According to r2SCAN+rVV10, Cs2MgCl4 (Pnma) has a density of 3.08 g/cm³, an energy above competing phases of 30 meV/atom and a cohesive energy of 3.55 eV/atom.
At the r2SCAN level, Cs2AgGeCl5 (Cm) shows a density of 3.61 g/cm³ and a cohesive energy of 3.11 eV/atom.